Within SevenNet-0 (machine-learned potential), Ni7 Pt1 Si4 in #25 is found to have a ΔH_f of -0.5 eV atom⁻¹.